Formula, Symmetry, Case, Functional, Remark, Result
spinel Si3N4, -, point defect P_N, r²SCAN with HSE06 band edges, further charges may be stable, luminescence band width at 300 K for capture of an electron by the defect with charge +1 0.62 eV
TmMoO4F, C2/m, Nb on Mo's site, r²SCAN with HSE06 band edges, further charges may be stable, luminescence band width at 300 K for capture of an electron by the defect with charge 0 0.64 eV
inverse spinel SnZn2O4, Imma, "point defect V_Zn, Wyckoff site 4c, atomic coordinates 0.25, 0.25, 0.25", r²SCAN with HSE06 band edges, further charges may be stable, luminescence band width at 300 K for capture of an electron by the defect with charge -1 0.56 eV
InBa2O3F, P4/nmm, "point defect V_O, 4f site at (0.75, 0.25, 0.26)", r²SCAN with HSE06 band edges, further charges may be stable, "spectral width of the emission at T = 300 K (h⁺ capture, initial q = +1) 0.60 eV"
PdB2O4, I-42d, "point defect N_O, 16e site (0.07, 0.66, 0.25)", r²SCAN with HSE06 band edges, -, "spectral width of the emission at T = 300 K (h⁺ capture, initial q = -1) 0.55 eV"
IrF3, R-3c, interstitial Li, r²SCAN with HSE06 band edges, further charges may be stable, "spectral width of the emission at T = 300 K (h⁺ capture, initial q = 0) 0.42 eV"
pyrochlore Ti2Tm2O7, -, point defect Ti_i, r²SCAN with HSE06 band edges, -, "spectral width of the emission at T = 300 K (h⁺ capture, initial q = +3) 0.65 eV"
rhombohedral DyOF, -, point defect Mg_Dy, r²SCAN with HSE06 band edges, further charges may be stable, luminescence band width at 300 K for capture of an electron by the defect with charge 0 0.70 eV
B3 AlAs, -, point defect O_As, DD-RSH-CAM, -, luminescence band width at 300 K for capture of an electron by the defect with charge +1 0.46 eV
Rb2WO4, C2/m, "F on O's site, site 4i at 0.41 0 0.65", r²SCAN with HSE06 band edges, -, "spectral width of the emission at T = 300 K (h⁺ capture, initial q = 0) 0.77 eV"
zinc-blende ZnTe, -, point defect Zn_i, r²SCAN+rVV10 with HSE06 band edges, -, "spectral width of the emission at T = 300 K (h⁺ capture, initial q = 0) 0.22 eV"
PmPr2Cs3S6, C2/m, "point defect N_S, 8j site at (0.23, 0.34, 0.69)", r²SCAN+rVV10 with HSE06 band edges, further charges may be stable, luminescence band width at 300 K for capture of an electron by the defect with charge 0 0.50 eV
ZnWO4, P2/c, interstitial Zn, r²SCAN with HSE06 band edges, further charges may be stable, "spectral width of the emission at T = 300 K (h⁺ capture, initial q = +1) 0.44 eV"
ZnO, P6_3mc, "point defect V_Zn, 2b site (1/3, 2/3, 0.83)", r²SCAN with HSE06 band edges, further charges may be stable, "spectral width of the emission at T = 300 K (h⁺ capture, initial q = -2) 0.32 eV"
La2O2Se, P-3m1, point defect Se_O, r²SCAN with HSE06 band edges, -, luminescence band width at 300 K for capture of an electron by the defect with charge +1 0.44 eV
6H-ZnS, P63mc, "P on S's site, site 2b at 1/3 2/3 0.29", hybrid DFT (HSE06), further charges may be stable, luminescence band width at 300 K for capture of an electron by the defect with charge 0 0.39 eV
La2SiO4Se, Pbcm, Se vacancy, r²SCAN with HSE06 band edges, further charges may be stable, "spectral width of the emission at T = 300 K (h⁺ capture, initial q = +1) 0.47 eV"
Cu2BaGeS4, P3_121, point defect La_Ba, r²SCAN with HSE06 band edges, -, "spectral width of the emission at T = 300 K (h⁺ capture, initial q = -1) 0.42 eV"
CaSrNF, R3m, point defect Li_Sr, r²SCAN with HSE06 band edges, further charges may be stable, luminescence band width at 300 K for capture of an electron by the defect with charge 0 0.46 eV
HP3-SiS2, -, point defect V_S, r²SCAN with HSE06 band edges, -, "spectral width of the emission at T = 300 K (h⁺ capture, initial q = -1) 0.49 eV"
HfBa2Se2S2, I4/mmm, point defect Cr_Hf, r²SCAN+rVV10 with HSE06 band edges, further charges may be stable, luminescence band width at 300 K for capture of an electron by the defect with charge 0 0.28 eV
orthorhombic Bi2Se3, Pnma, point defect Se_i, r²SCAN+rVV10 with HSE06 band edges, further charges may be stable, "spectral width of the emission at T = 300 K (h⁺ capture, initial q = -2) 0.34 eV"
Hf3O3N2, Cm, "point defect C_O, site at 0.11 0 0.18, multiplicity 2, Wyckoff letter a", r²SCAN with HSE06 band edges, further charges may be stable, luminescence band width at 300 K for capture of an electron by the defect with charge +4 0.56 eV
Al2GaAs3, Cc, "point defect V_As, site at 0.37 0.42 0.12, multiplicity 4, Wyckoff letter a", r²SCAN with HSE06 band edges, further charges may be stable, "spectral width of the emission at T = 300 K (h⁺ capture, initial q = -1) 0.38 eV"
AgLa3O6, P2/m, "point defect V_La, Wyckoff position 2n (0.39, 0.5, 0.23)", r²SCAN with HSE06 band edges, further charges may be stable, luminescence band width at 300 K for capture of an electron by the defect with charge +1 0.57 eV
polar orthorhombic HfO2, Pca2_1, point defect Er_Hf, r²SCAN with HSE06 band edges, -, luminescence band width at 300 K for capture of an electron by the defect with charge 0 0.64 eV
PdNa2P2O7, C2/c, "point defect C_O, Wyck. 8f, x/a = 0.11, y/b = 0.22, z/c = 0.01", r²SCAN with HSE06 band edges, -, luminescence band width at 300 K for capture of an electron by the defect with charge +1 0.68 eV
SnMg2SiAs4, I-4, point defect Sb_Sn, r²SCAN+rVV10 with HSE06 band edges, -, "spectral width of the emission at T = 300 K (h⁺ capture, initial q = 0) 0.25 eV"
BaAl4O7, Pmn21, "Co on Al's site, site 4b at 0.25 0.18 0.47", r²SCAN with HSE06 band edges, -, "spectral width of the emission at T = 300 K (h⁺ capture, initial q = -1) 0.74 eV"
MgTe, F-43m, Cu on Mg's site, r²SCAN+rVV10 with HSE06 band edges, -, luminescence band width at 300 K for capture of an electron by the defect with charge 0 0.27 eV
C, Fd-3m, interstitial Na, DD-RSH-CAM, further charges may be stable, "spectral width of the emission at T = 300 K (h⁺ capture, initial q = 0) 0.71 eV"
YBO2Se, Cmc2_1, point defect Mg_Y, r²SCAN with HSE06 band edges, further charges may be stable, luminescence band width at 300 K for capture of an electron by the defect with charge 0 0.47 eV